| formula | case | theory | remark | result |
|---|---|---|---|---|
| α-cristobalite SiO2(101) with 4.9 single silanols per nm² | N atom (in C12H31MoN4; bonded to H, C and Mo; accepting an H bond from O) of the adsorbed product of the step O-H* + Mo(NtBu)2(NMe2)2 → O-Mo(NtBu)(NHtBu)(NMe2)2*, coverage 0.61 per nm² | r²SCAN+rVV10 | the product may have lower forms | N–H bond length 1.02 Å; N–C bond length 1.48 Å; N–Mo bond length 2.03 Å; H···A contact length of the accepted hydrogen bond (D = O) 1.80 Å; height relative to the topmost heavy atom of the surface before adsorption 1.5 Å |
| β-Si3N4(0001) with 6.0 NH2 and 6.0 NH per nm² | N atom (in C6H23HfN6Ti; bonded to H, Ti and Hf; donating an H bond to N) of the adsorbed product of the step Hf-N-H* + Ti(NMe2)4 → Hf-N-Ti(NMe2)3* + HNMe2 (earlier: HfCl4 binds at N-H and loses Cl as HCl, then NH3 replaces the grafted group's Cl with NH2, releasing HCl (three times)), coverage 0.67 per nm² | r²SCAN+rVV10 | the product may have lower forms | N–H bond length 1.02 Å; N–Ti bond length 1.96 Å; N–Hf bond length 2.02 Å; H···N distance of the donated hydrogen bond 2.17 Å; height relative to the topmost heavy atom of the surface before adsorption 1.4 Å |
| silicon (100) surface (2×1) whose dimers each carry one hydrogen atom and one OH group, with all the groups on the same side of the row | N atom (in C12H33HfN4; bonded to H, 2 C and Hf) of reacted Hf(NEtMe)4 (turned into C12H33HfN4 (with H from the slab, on O)), at a coverage of 0.42/nm² | r²SCAN+rVV10 | other products may be lower | N–H bond length 1.02 Å; smallest bond length d(N–C) 1.47 Å; max. N-C bond distance 1.48 Å; N–Hf bond length 2.41 Å; height relative to the topmost heavy atom of the surface before adsorption 1.9 Å |